- Cu2CdSnTe4 (I-42m), Mo substituting for Cd, 1 in 4: PBEsol substitution energy 2.5 eV
- rhombohedral perovskite LaAlO3, K_{La}, 1 in 8: HSE06 (remark: doubtful: it includes the strain energy of another functional's geometry) substitution energy 10.3 eV
- TaPd6Te (#123), Fe_{Pd} (next to 8 Pd and 4 Ta), 1 in 24: r2SCAN+rVV10 (remark: doubtful: it includes the strain energy of another functional's geometry) substitution energy 0.8 eV
- beta-MoGe2, Sc_{Ge}, 1 in 18: PBEsol substitution energy -0.1 eV
- orthorhombic SiS2, I_{S}, 1 in 24: r2SCAN+D3(BJ) substitution energy 2.3 eV
- LiLa2CuO2S2 (#115), Mg_{Cu}, 1 in 4: HSE06 (remark: doubtful: it includes the strain energy of another functional's geometry) substitution energy 0.9 eV
- HfSiO4 (I41/amd), Au substituting for Hf, 1 in 8: PET-OMat-S (machine-learned potential) substitution energy 13.8 eV
- BaSi4O9 (P-6c2), Ge substituting for Si (6-fold site), 1 in 8: GAM (remark: doubtful: it includes the strain energy of another functional's geometry) substitution energy 2.5 eV
- rhombohedral Ba2BiTaO6, Nb_{Ba}, 1 in 6: r2SCAN+D3(BJ) substitution energy 4.2 eV
- LaY2AlC (#10), Ba_{La}, 1 in 6: PBEsol substitution energy 1.6 eV
- Fe8Al (#139), Co_{Fe} (next to 1 Al and 13 Fe), 1 in 24: PBEsol substitution energy 0.0 eV
- Ga5Al2As7 (#44), Ge_{Ga} (site 3 of 3), 1 in 10: LDA (remark: doubtful: it includes the strain energy of another functional's geometry) substitution energy 1.3 eV